| crystal | symmetry | system | functional | remark | result |
|---|---|---|---|---|---|
| gas-phase reaction (AlBr3)2 → 2 AlBr3 | - | - | CCSD(T)//ωB97X-D3(BJ) | not checked against measurements | BDE(0 K) 1.17 eV |
| reaction in water with H2O2 and Zr(OH)3(NHZr(OH)3) as reactants and Zr(OH)3(OOH) and Zr(OH)3(NH2) as products | - | purely implicit solvation in pure water, undissociated molecules at 1 M | PBE0-D3(BJ)/SMD//B3LYP-D4 | checked against only a few measurements | reaction free energy at 25 °C -71.0 kJ/mol |
| fragmentation of an isolated Mg(SiH3)Cl molecule into MgCl⁻ and SiH3 upon electron attachment | - | - | ωB97M-V//ωB97X-D3(BJ) | not checked against measurements | thermodynamic threshold energy at 0 K 1.00 eV |
| half-Heusler MgAuSn | - | structure optimized with r2SCAN | hybrid DFT (HSE06) | - | Sharvin conductance per unit area through the (001) plane 0.629 ×10¹⁵ S/m²; Sharvin conductance per unit area through the (110) plane 0.616 ×10¹⁵ S/m²; Sharvin conductance per unit area through the (111) plane 0.641 ×10¹⁵ S/m² |
| underdense amorphous InGaZnO4 of density 5.53 g/cm³ | - | O atom (bonded to 2 In, 1 Ga and 1 Zn; 2.93 Å from the defect) at an O vacancy holding two H (charge 0; as two H on metals; the missing O was bonded to 2 In and 2 Zn; nearest metals In at 2.0 Å, Zn at 2.2 Å, In at 2.3 Å, Zn at 2.5 Å and Zn at 3.5 Å) | DFT (r2SCAN) | such values missed their lab check; a learned potential made the glass | electric quadrupole coupling constant C_Q of the O-17 nucleus -4.06 MHz; quadrupolar asymmetry 0.55 |
| (0001) surface of wurtzite CoO bearing 5.7 bridging OH groups per square nanometre, representing cobalt native oxide | - | bis(cyclopentadienyl)ruthenium adsorbed, at a gas pressure of 10 Pa, in a 1.40 nm² simulation cell | transition-state theory on rev-vdW-DF2//r²SCAN+rVV10 | not checked against measurements; this method nearly closes the oxide's gap | log10 of the equilibrium fractional coverage by the intact molecule at 250 °C, ignoring reactions -7.7 |
| amorphous InGaZnO_x (In/Ga/Zn molar ratio 1/3/2) | - | O atom (neighbours Ga at 1.82 Å (which has 4 O), Ga at 1.87 Å (5 O), Zn at 2.01 Å (5 O); 3.31 Å from the defect) at an O vacancy (charge +2; the missing O was bonded to 1 In, 1 Ga and 1 Zn; nearest metals In at 2.4 Å, Zn at 2.4 Å, Ga at 3.2 Å, Ga at 3.3 Å and In at 3.4 Å) | LAK ΔSCF on r²SCAN geometries | not checked against measurements; a learned potential made the glass; includes a lasting rearrangement of the glass; without the cell's charged background, about 0.2 eV higher per unit of positive charge | O 1s core-level shift (CLS) from the mean O binding energy in the pristine film -0.51 eV |
| cubic platinum dialuminide | Fm-3m, #225 | fluorite lattice, pulled along [111], free to deform laterally and in shear | DFT (r2SCAN) | - | transverse strain ε⊥ orthogonal to [1-10] and the load under an applied tensile strain of 15% -5.2 % |
| a-Si3N4 with 4.3 NH2/nm² and 4.3 NH/nm² | - | bis(ethylcyclopentadienyl)ruthenium adsorbed on a full inhibitor layer of methanesulfonic acid (bound by MeSO3H + NH2* → CH3SO3* + NH3; 3.4 per nm²), lateral cell area: 1.16 nm² | r²SCAN+rVV10 | one patch of a glass that a learned potential made; the slab has a lower form | nearest-neighbor distance from the molecule's C to inhibitor H 2.50 angstrom; elevation of the precursor's Ru above the highest non-hydrogen atom of the undisturbed layer 2.4 angstrom; net Bader charge on the adsorbed molecule 0.02 e |
| N2O adsorbed on the α-cristobalite SiO2 (101) surface with 2.4 OSiMe3 nm⁻² and 2.4 OH nm⁻² | - | coverage 0.61 per nm², reacted: CH3N2O (with CH3 from the surface, on Si) | ωB97M-V//r²SCAN+rVV10 | not checked against measurements; one of several forms of this termination; other products may be lower | reaction energy for chemisorption from the gas, with reaction at the surface (negative = exothermic) -0.89 eV |
| breaking of the Ge-O bond in a cluster model of GeO2, Ge(OH)3-OGeH3, on reaction with F⁻ in the aqueous phase | - | 3 added explicit waters, c(etchant) = 1 mol/L, along the associative path | LC-ωPBE-D3(BJ)/SMD//B3LYP-D4 | this method missed its lab check | free energy of the pre-reaction complex with respect to the isolated reactants at 25 °C 26.3 kJ/mol; Gibbs free energy change at 25 °C from the separated reactants to transition state 1 (Ge-F bond-forming step) 39.7 kJ/mol; free energy of intermediate 1 (adduct) at 25 °C with respect to the separated reactants 24.2 kJ/mol; ΔG‡ of TS2 (2 H transfers) measured from the separated reactants at 25 °C 78.9 kJ/mol; ΔG(separated reactants → adduct Int2) at 25 °C 78.7 kJ/mol; ΔG(separated reactants → Ge-O cleavage TS3) at 25 °C 80.0 kJ/mol |
| (110)-oriented 180° domain wall in tetragonal BaTiO3 | - | -2% epitaxial strain, polar axis along the film normal | HSE06 on r²SCAN+rVV10 geometries | not checked against measurements | domain wall energy density 27.4 mJ/m² |
| t-HfO2 (space group P42/nmc) co-doped with 12.5% Al and 6.25% Ge on cation sites plus 3.12% compensating V_O per O site | - | σ = 0, single SQS configuration, Hf26Al4Ge2O62 | r²SCAN+rVV10 | this method missed its lab check; the tetragonal cell is distorted, and is tetragonal only on average | direction-averaged clamped-strain static permittivity 22.4; lowest eigenvalue of the clamped static dielectric tensor 18.3; ε2^S (static, ε1^S ≤ ε2^S ≤ ε3^S, principal values) 22.8; maximum principal value of the clamped static dielectric tensor (constant strain) 26.1 |
| H-covered (0001) surface of 4H-SiC with steps one bilayer high | - | band of the C-H stretch of CH bonded to three Si (2 modes per cell) at the reacting site before the step H* + H* → H2(g) (at two neighbouring atoms of a step's edge (C-H and C-H); with very narrow terraces), lateral cell size 2.6 nm² | DFT-PBEsol | not checked against measurements | infrared intensity I⊥ (per cell, field perpendicular to the surface plane) 0.0 km/mol |
| amorphous Ga2O3 | - | O atom (bonded to 3 Ga; 2.38 Å from the defect) at an O vacancy holding two H (charge 0; as two H on metals; the missing O was bonded to 3 Ga; nearest metals Ga at 1.6 Å, Ga at 1.8 Å, Ga at 2.7 Å, Ga at 2.8 Å and Ga at 3.4 Å) | DFT (r2SCAN) | such values missed their lab check; a learned potential made the glass | electric quadrupole coupling constant C_Q of the O-17 nucleus 5.88 MHz; quadrupolar asymmetry 0.55 |
| the gas-phase dissociative ionization e⁻ + RuF2(CO)2 → RuF2(CO) + CO⁺ + 2 e⁻ | - | - | B2GP-PLYP-D3(BJ)//ωB97X-D3(BJ) | not checked against measurements; a ground state's spin is unsure | thermodynamic threshold energy at 0 K 15.52 eV |
| B-doped layered hexagonal Al0.67Sc0.33N (16.7% of cation sites, layers held flat) | - | film constrained in plane to the (0001) net of the wurtzite phase, equibiaxial strain +2%, alloy modeled by one Al24Sc16B8N48 SQS | DFT-PBEsol | not checked against measurements | unit-cell dimension a 3.287 angstrom; c 4.575 angstrom |
| polar orthorhombic (Pca2_1) HfO2, Sn on 3.12% of cation sites, uncompensated O vacancies on 3.12% of O sites | - | zero stress, single Hf31SnO62 SQS cell, homogeneous polarization switching with polar and spacer layers interchanged | DFT-PBEsol | the same calculation in r2SCAN+rVV10 missed its lab check; another path to the same state is lower; real films switch at far lower fields | theoretical intrinsic coercivity from the steepest slope of the polarization-reversal path, forward 15.2 MV/cm; intrinsic coercive field from max. dE/dP along the path, backward switching 13.5 MV/cm |
| CHCHCCCHCHCC adsorbed on Al/Ir-terminated IrAl(110) | - | - | r²SCAN+rVV10//rev-vdW-DF2 | the same calculation in rev-vdW-DF2 missed its lab check | ΔEf [CH4(g)/H2(g) reference] 11.11 eV |
| the reactant complex of the gas-phase reaction SiCl3(CH2CH2CH3) + Si(OOH)(OSiH3)3 → Si(OSiH3)3(OOSiCl2(CH2CH2CH3)) + HCl | - | singlet; second reactant: a molecular model of a hydroperoxide; surface modeled: silica | PBE0-D3(BJ)//ωB97X-D3(BJ) | not checked against measurements | enthalpy relative to the separated reactants at 298 K -26.5 kJ/mol |
| diamond-cubic germanium | Fd-3m, #227 | Ir_Ge, spin state with total moment 0 μB for defect charge +1 and 1 μB for defect charge 0 | DFT (r2SCAN) | such values missed their lab check | emission FWHM at 0 K for electron capture in charge state +1 0.05 eV; emission linewidth at 0 K for hole capture by the 0 charge state 0.05 eV |
| the gas-phase reaction TiCp(OMe)3 + HF → TiF(OMe)3 + CpH | - | - | PBE0-D3(BJ) | not checked against measurements | heat of reaction at 298 K (ΔH, negative if exothermic) -45.4 kJ/mol; entropy change of the reaction at 298 K and 1 bar 45 J/(mol K) |
| polar orthorhombic (Pca21) HfO2 with C on 3.12% of the cation sites | - | stress-free, one quasi-random Hf31CO64 cell, single domain, axis 1 the long one and 3 along the polarization as counted from fluorite | hybrid DFT (HSE06) | not checked against measurements | elastic tensor component C44 90 GPa; elastic tensor component C55 83 GPa; elastic tensor component C66 122 GPa |
| polar orthorhombic HfO2 (space group 29) with cation-site Sc at 6.25% and compensating O vacancies on 1.56% of the O sublattice | - | (001) film, -3% biaxial strain, Hf30Sc2O63 SQS cell, single domain, axis 1 = long axis, axis 3 ∥ P (fluorite reference) | DFT (r2SCAN) | not checked against measurements | piezoelectric constant e33 -0.20 C m⁻²; piezoelectric constant e31 -0.58 C m⁻²; piezoelectric constant e32 -1.46 C m⁻²; piezoelectric constant e15 0.03 C m⁻²; piezoelectric constant e24 0.82 C m⁻² |
| alpha-alumina | R-3c, #167 | Li_Al, Δμi = 0 for all elements, relative to the elemental phases | rev-vdW-DF2 with HSE06 band edges | not checked against measurements | formation energy (EF = Eg/2) 2.73 eV; favoured charge state with the Fermi energy at the middle of the band gap -2 e |
| Ru(0001) (clean surface) | - | reaction Ru(EtCp)2 → C14H17Ru* + H* (by C-H scission; Ru(EtCp)2 = bis(ethylcyclopentadienyl)ruthenium) at a full inhibitor layer of thiophene (bound by thiophene → C4H4S*; 2.5 per nm²), less one molecule per cell,, lateral cell area: 1.57 nm² | r²SCAN+rVV10 | not checked against measurements; an unconfirmed saddle | transition-state energy relative to the separated reactants -0.41 eV; activation barrier from the adsorbed state 0.80 eV; change in transition-state energy on inhibition, inhibited minus uninhibited, most favourable site on each surface 1.88 eV |
| isolated system of one neutral antimony atom and one neutral bismuth atom | - | pair energy minus the sum of the isolated-atom energies, lowest state found | scalar-relativistic MP2 | not checked against measurements; lacks spin-orbit coupling, which matters here | pair potential V(r) at r = 2 Å 2.727 eV; pair potential V(r) at r = 2.2 Å -0.981 eV; pair potential V(r) at r = 2.4 Å -2.394 eV |
| the aqueous cleavage of the Si-N bond of SiF3-NH2 (a cluster model of silicon nitride) by water | - | 3 further explicit waters, in pure water, associative path | ωB97M-V/SMD//B3LYP-D4 | this method missed its lab check; ωB97M-V's Si-N barriers are far below those from measured etch rates | gas-phase electronic component of the free-energy barrier at 25 °C 13.7 kJ/mol; solvation part of ΔG_act (continuum model, T = 25 °C) 45.6 kJ/mol; ZPE contribution to ΔG‡ at 25 °C -13.9 kJ/mol; thermal enthalpy contribution to the Gibbs free energy of activation at 25 °C 5.3 kJ/mol; −TΔS contribution to ΔG‡ at 25 °C -14.6 kJ/mol |
| substitutional O at the N site in an amorphous Ta2O5 stack between TiN(001) electrodes | - | electrode termination layer at interface 1, bonded to 1 Ta and 5 Ti atoms, sheet density 8.6×10¹³/cm² | LAK | one site in one model; not checked against measurements | E_f at the electrode's EF (O2 and N2 molecule references) -1.69 eV |
| CH2NC(CH3)NC(ads) → CH3CNCH2(ads) + CN(ads) on δ-Ni2Si(100) with Ni termination, axes b < a < c | - | - | rev-vdW-DF2 | this method missed its lab check | forward barrier Ea,fwd, referenced to the adsorbed reactant 0.66 eV |
| gaseous TiCl(NH2)3 | - | name: triamidochlorotitanium | ωB97M-V without VV10//ωB97X-D3(BJ) | not checked against measurements | mean static electronic polarizability volume α′ 12.1 Å3 |
| wurtzite gallium nitride | - | gallium vacancies, defect charge -3, conc. 1E20 cm-3, temp. 300 K, relaxation-time approx., w/o free-carrier scattering | r²SCAN + T-matrix and Boltzmann transport | this method missed its lab check on dopants that give free carriers; the defect's scattering is probably a little low; a lower structure may have been missed; this charge state may not be the stable one | frequency up to which the spectral thermal conductivity integrates to 50% of κ_lat 1.8 THz; phonon mean free path (MFP) at which cumulative κ reaches 50% of the total 890 nm |